Computed values

When Sn at the Σ3 (110) twist grain boundary in bcc Mo (substituting for Mo, 2.37 solute atoms per nm²) is calculated with DFT (r2SCAN), the shortest Sn-Mo distance is 2.72 Å, the Bader charge of the Sn solute is -0.26 e and the expansion normal to the boundary, relative to the clean one is 0.07 Å.